Calculated properties

With hybrid DFT (HSE06), we obtain for the Co_Ga defect in gallium nitride (GaN) (charge +1, spin 5/2, about C3v symmetry, nucleus: Ga with 4 N at 1.94 to 1.95 Å, 4.51 Å from the atom with the most spin, mean of 3 alike) a nuclear quadrupole coupling constant (NQCC) of gallium-69 of -2.26 MHz, an electric field gradient asymmetry parameter of 0.37 and a spin-up minus spin-down electron count in the atom's Voronoi cell of 0.000 electrons.
Calculations on Cl trapped at a vacancy of N in TaN (P-6m2) (Cl next to 6 Ta and 8 N, including the vacancy's formation, Cl taken from Cl2 gas, removed N referred to the pure element) with r2SCAN+rVV10 on rescaled r2SCAN geometries (remark: not checked against measurements) yield a dissolution energy neglecting zero-point vibrations of 5.67 eV and a dissolution energy with r2SCAN zero-point correction of 5.73 eV.
Calculations on polar o-Hf0.5Zr0.5O2 co-doped on the cation sublattice with Y (6.25%) and Ta (6.25%) (Hf14Zr14Y2Ta2O64 SQS supercell, one configuration, matched to the polar phase's (001) plane at 0% biaxial strain, own lowest-energy orientation) with HSE06 on r2SCAN+rVV10 geometries (remark: not checked against measurements) yield a HOMO energy relative to the polar Pca2_1 film, anion-aligned of 0.00 eV and a CBM position referenced to the CBM of the polar Pca21 film, using anion alignment of 0.00 eV.
Calculations on S_P–H_i in indium phosphide (InP) (lowest-energy configuration for each charge state) with DD-r2SCAN yield a P_min (q = 0), lowest principal value of the elastic dipole tensor Pij (P > 0 for expansion) of 2.2 eV, a second-largest principal component of the elastic dipole tensor for charge state 0 (positive if the defect expands the lattice) of 2.2 eV and a highest principal component of the elastic dipole tensor, P_max (charge state 0, positive for expansion of the host) of 3.4 eV.
Calculations on the reaction Ru(acac)2(CO)2(g) + Al(CH3)3(g) → RuAl(s) + 9/4 CHCCCH(g) + 6 CO(g) + 37/4 H2(g) (acac: acetylacetonate) with RPBE//rev-vdW-DF2 (remark: this method missed its lab check, putting depositions too far uphill) yield a reaction energy without zero-point or thermal corrections of 16.76 eV, a Gibbs free energy of reaction at 200 °C and 1 bar partial pressure of each gas of 4.23 eV, a Gibbs free energy of reaction at 300 °C and 1 bar partial pressure of each gas of 2.11 eV and a Gibbs free energy of reaction at 400 °C and 1 bar partial pressure of each gas of -0.02 eV.
With hybrid DFT (HSE06), we obtain for a Si vacancy near the Si3N4/Si(001) interface (2.5 Å into the Si from interface 1, at a site bonded to 4 Si) (remark: one site in one model; includes a wider rearrangement of the stack; the carrier is trapped on other atoms nearby; its rebonding leaves an atom further out short of a bond; not converged with the cell's size; this method missed its lab check) an ε(+1/0) − E_VBM, Si of 0.43 eV, a trap level depth Ec − Et for the +1/0 transition, relative to Ec of silicon of 0.70 eV, a (+1/0) charge transition level above the VBM of amorphous Si3N4 of 1.95 eV, a separation between the amorphous Si3N4 conduction-band edge and the +1/0 trap level, EC − Et of 2.49 eV, an ε(0/-1) − E_VBM, Si of 0.65 eV and a trap level depth Ec − Et for the 0/-1 transition, relative to Ec of silicon of 0.48 eV.
Calculations on the band of the C-C stretch of CH3 bonded to C (2 modes per cell) at the reacting site after the step ZnEt2 → ZnEt* + Et* on bare ruthenium (0001) substrate (1.0 nm² surface cell) with DFT-PBEsol (remark: not checked against measurements; the product may have lower forms) yield an out-of-plane IR intensity per cell of 1.9 km/mol.
Calculations on a C atom (bonded to 3 H and C) of intact adsorbed EtOH on bare zinc-blende ZnS(110) (coverage 0.82 per nm²) with HSE06 ΔSCF on r2SCAN+rVV10 geometries (remark: not checked against measurements) yield a C 1s XPS binding-energy shift relative to C bonded to 3 H and C in ethanol vapor of -0.10 eV.